{"compound": "reaction HfCp2N* → HfCpN* + (Cp)* on Hf/N-terminated HfN(100)", "method": "optB88-vdW//rev-vdW-DF2", "remark": "this method puts whole depositions too far uphill; an adsorbate's ring lies on the surface, and has nearly left its metal", "ΔE of reaction with adsorbates at infinite separation [eV]": 0.02}
{"compound": "GaN(0001), with NH2 on three in four of the top Ga atoms and NH3 on the rest, after adsorbing 3.8 HF per nm²", "system": "removal of one surface atom as NH3(g), 1.05 nm² cell", "method": "rev-vdW-DF2//r2SCAN+rVV10", "remark": "not checked against measurements; an upper bound; the polar slab has an unscreened field", "E_rem, lowest value among the sites found, any ligands sourced from the surface [eV]": 0.26}
{"compound": "bare silicon (111) in the adatom and rest-atom (2×2) reconstruction", "system": "surface Si atom (bonded to 4 Si, and to O of the adsorbate; 0.2 Å above the adsorbate-free surface's top heavy atom) beside intact adsorbed acetylacetone (enol), coverage 0.65 per nm²", "method": "r2SCAN+rVV10", "remark": "the real surface's full reconstruction is left out; at best metastable, as a reacted form is lower", "shortest Si-Si bond distance [Å]": 2.42, "length of the longest silicon–silicon bond [Å]": 2.61, "Si–O bond length to the adsorbate [Å]": 1.71}
{"compound": "β-Si3N4(0001) with 6.0 OH and 6.0 NH per nm²", "system": "band of the antisymmetric Si-N stretch of NH bonded to two Si (mixed with the Si-O stretch of OH bonded to Si; bend of OH bonded to Si; 11 modes per cell), 1.5 nm² cell", "method": "rev-vdW-DF2", "remark": "not checked against measurements", "IR intensity per cell with the field normal to the surface [km/mol]": 63}
{"compound": "diamond-cubic Ge", "space_group": "Fd-3m", "system": "Cr on Ge's site, neutral, 2 unpaired electrons, 1e20 defects/cm³", "method": "HSE06 (partly with r2SCAN force constants) + T-matrix and Boltzmann transport", "remark": "the same calculation in r2SCAN missed its lab check; leaves out scattering by the defect's spin or reorientation; from a small supercell, whose images affect the defect strongly", "average rate of phonon scattering by defects at 0.5 THz [ns⁻¹]": 0.085, "average rate of phonon scattering by defects at 1 THz [ns⁻¹]": 1.7, "average rate of phonon scattering by defects at 1.5 THz [ns⁻¹]": 18, "average rate of phonon scattering by defects at 2 THz [ns⁻¹]": 130, "average rate of phonon scattering by defects at 3 THz [ns⁻¹]": 65, "average rate of phonon scattering by defects at 4 THz [ns⁻¹]": 17}
{"compound": "H/AlN(0001), with the reaction site excluded from the H coverage", "system": "reaction Ga(C2H5)3(g) + NH2* → NH(Ga(C2H5)2)* + C2H6(g) (exchange with a surface group; the two bonds swap partners) at a surface Al atom, H on three top atoms in four, a neighbouring Al bears H, 1.00 nm² cell", "method": "transition-state theory on rev-vdW-DF2//r2SCAN+rVV10", "remark": "not checked against measurements; a higher saddle may lie on the way; a lower path may exist; the saddle covers only a later part of the step; the saddle may be that of another motion; the surface rearranged as it relaxed", "base-10 logarithm of the rate constant (s⁻¹) at 1100 °C, with an intermediate as the initial state": 9.2, "base-10 logarithm of the rate constant (s⁻¹) at 1350 °C, with an intermediate as the initial state": 9.9, "base-10 logarithm of the rate constant (s⁻¹) at 1600 °C, with an intermediate as the initial state": 10.4}
{"compound": "cobalt", "space_group": "P6_3/mmc", "system": "under a constant hydrostatic pressure of 8 GPa, in shear on (0001) along [1-100], other stresses relaxed, stress and strain counted from the hydrostatic state", "method": "DFT (r2SCAN)", "true (Cauchy) shear stress when sheared by 7.9% [GPa]": 4.40, "true (Cauchy) shear stress when sheared by 8.3% [GPa]": 4.44, "true (Cauchy) shear stress when sheared by 8.8% [GPa]": 4.40, "true (Cauchy) shear stress when sheared by 9.2% [GPa]": 4.24}
{"compound": "O dangling bond (backed by one Si) with added F near the interface of SiO2 on Si(001) (model 2)", "system": "3.8 Å into the amorphous SiO2 from interface 2", "method": "DFT (r2SCAN)", "remark": "one site in one model; one charge is only metastable; a lower structure may be missing; the passivant doesn't stay bonded at the defect; the defect moves or rebonds away from this site; its depth differs with its charge; the same calculation in HSE06 missed its lab check", "(-1/-2) charge transition level above the Si VBM [eV]": 1.04}